At the rev-vdW-DF2 level, Hf(cyclo[CCHCHCHCH])(CH3)2Cp adsorbed on Si-terminated HfSi(210) (axes b < c < a) (remark: an adsorbate's ring lies on the surface, and has nearly left its metal) shows a minimum adsorbate–surface Hf–Si distance of 2.79 Å, a shortest Hf-Hf bond length at the adsorbate/surface interface of 3.47 Å, a minimum adsorbate–surface C–Hf distance of 2.36 Å, a minimum adsorbate–surface H–Hf distance of 2.21 Å, a minimum adsorbate–surface C–Si distance of 1.98 Å and a longest Hf-C bond length in the adsorbate of 2.56 Å.